Calculated properties

| compound | space group | system | method | remark | ¹¹B nuclear quadrupole coupling eQV_zz/h [MHz] | integrated spin magnetization in the atom's Voronoi volume [electrons] |
|---|---|---|---|---|---|---|
| h-BN | P6_3/mmc | B on the N site (B_N), at the measured lattice, charge +1, spin 1/2, about C1 symmetry, nucleus: B with 2 N at 1.44 to 1.45 Å and 1 B at 1.69 Å, 1.69 Å from the atom with the most spin | r2SCAN on HSE06 geometries | the state is in doubt | 4.44 | 0.008 |